Simulation summary

PtAl2 [Fm-3m], dissolved In, rich limits set by the pure elements or spontaneous vacancies, ignoring other compounds; RPBE on r2SCAN geometries (remark: the same calculation in r2SCAN missed its lab check); equilibrium activation energy Q for diffusion via Al vacancies in the Pt-rich limit, measured from its lowest-energy site: 1.49 eV; Q (V_Al mechanism, equilibrium, Al-rich, from the most stable site): 3.24 eV
AuAl₂ (purple plague) [#225], In impurity, element-rich limits at μi = μi(pure element) or where a vacancy formation energy reaches zero, other compounds neglected; RPBE on r2SCAN geometries (remark: the same calculation in r2SCAN missed its lab check); equilibrium activation energy Q for diffusion via Al vacancies in the Au-rich limit, measured from its lowest-energy site: 1.54 eV; Q (V_Al mechanism, equilibrium, Al-rich, from the most stable site): 2.17 eV
Al3Sc [Pm-3m], dissolved Zr, rich limits set by the pure elements or spontaneous vacancies, ignoring other compounds; optB86b-vdW on r2SCAN geometries (remark: the same calculation in r2SCAN missed its lab check; this route is in doubt); Q (V_Al mechanism, equilibrium, Al-rich, from the most stable site): 5.45 eV; equilibrium activation energy Q for diffusion via Al vacancies in the Sc-rich limit, measured from its lowest-energy site: 2.25 eV